Calculated properties

1. AgSnInSe$_3$ (Cmcm), (010)-oriented surface, 13.4 Å film: HSE06 hybrid DFT theoretical smallest direct gap 1.755 eV
2. ZnSe (R3m), Ag substituting for Zn (site 1 of 3), 1 in 12: OFR2 theoretical widest gap near the Fermi level 1.216 eV, theoretical gap between filled and empty levels 0.000 eV [lab value: undoped ZnSe (F-43m): band gap = 2.7 eV (bulk)]
3. CoGaGe (P4/nmm): HSE06 hybrid DFT theoretical band gap 0.00 eV
4. Ca$_5$LaN$_4$ (C2/m), (010)-oriented surface, 5.4 Å film: r2SCAN meta-GGA surface energy 1.13 J/m²
5. chalcopyrite ZnSiAs$_2$: DFT (PBEsol) volume 21.4 Å³ per atom
6. MnAl$_{10}$Au$_2$ (C2/m), far pair: PET-OMat-S (machine-learned potential) interaction energy of the pair (negative for attraction) -0.089 eV
7. SnPS$_3$, two-dimensional crystal: HSE06 hybrid DFT electron affinity 3.78 eV
8. V$_6$CrRu$_5$ (Immm): DFT (PBEsol) density of states within about 0.4 eV of the Fermi level 1.130 states/eV per atom, shear modulus (Hill average) 110.2 GPa, Young's modulus (Hill average) 291.5 GPa, Poisson's ratio (Hill average) 0.322, longitudinal speed of sound in a polycrystal 6.734 km/s, transverse speed of sound in a polycrystal 3.450 km/s
9. Hf$_6$NS (P-31c), neutral N monovacancy, 32-atom cell, from the pure elements: HSE06 hybrid DFT (remark: doubtful: it includes the strain energy of another functional's geometry) defect formation energy 3.70 eV
10. AuCu$_8$, (101) surface slab, about 10 Å thick ({311} on the underlying cubic axes): DFT (PBEsol) lattice constant a 7.711 Å, lattice constant b 8.523 Å, mean distance to the nearest neighbour 2.452 Å, height between the outermost atoms 8.445 Å
11. TiPt$_2$Cu (P4/mmm), (110)-oriented surface, 4.6 Å film: DFT-LDA density of states within about 0.2 eV of the Fermi level 0.431 states/eV per atom
12. HfTiN (P3m1): DFT (PBEsol) energy of formation -1.33 eV per atom
13. Ta$_4$AlC$_3$ MAX phase, Ag substitutional on Al, 25% Ag: rev-vdW-DF2 density of states within about 0.4 eV of the Fermi level 0.323 states/eV per atom
14. ScVO$_4$ (C2/c), In substitutional on vanadium, 1 in 4: r²SCAN+D3(BJ)-ATM substitution energy 7.24 eV
15. Y$_3$ZnGa$_2$ (P4/mmm), (110)-oriented surface, 7.4 Å film: HSE12s (remark: doubtful: it includes the strain energy of another functional's geometry) surface energy 1.13 J/m²
16. Fe3Ni13 (P-6m2), Pd substituting for Ni (next to 12 Ni), 1 in 39: DFT (PBEsol) density of states within about 0.4 eV of the Fermi level 1.029 states/eV per atom, spin polarisation near the Fermi level -56.27 %, net spin moment of the cell 48.74 μB, largest spin moment on one atom 2.845 μB